Computed values

Q: What does r²SCAN give for interstitial N at the coherent interface of C54 TiSi2(001) with O-terminated α-quartz SiO2(0001) (one solute per 0.59 nm² of interface, 1:1 surface-cell match, rotation angle 0.1°, SiO2 under -2.9% and -3.4% in-plane strain, a shortest, c longest) (remark: not checked against measurements; an idealized interface, with no sites tried inside the SiO2; the host has moments that may be an artifact; the conductor would break within itself first; the fracture surfaces are metastable; the bare oxygen-rich face may have a lower form)?
A: The free-surface segregation energy from an interstitial site in bulk TiSi2 (negative if bound) (solute on the TiSi2 fracture surface) is -2.56 eV.